Calculated properties

[B2GP-PLYP-D3(BJ)//ωB97X-D3(BJ)] electron-impact ionization of the gaseous pyridine adduct of NbF5 with loss of neutral pyridine, giving NbF5⁺ and 2 electrons, py: pyridine (remark: not checked against measurements): 0 K thermochemical limit for the reaction = 14.62 eV